{"compound": "hydroxylated monoclinic HfO₂ (001) facet with 7.6 μ-OH groups per nm²", "system": "O atom (bonded to Mo, and to Hf of the surface) of intact adsorbed MoO2Cl2, coverage 0.95 per nm²", "method": "r2SCAN+rVV10", "O–Mo bond length [Å]": 1.75, "O–Hf bond length to the surface [Å]": 2.29, "vertical offset Δz from the highest non-H atom of the pre-adsorption surface [Å]": 1.1}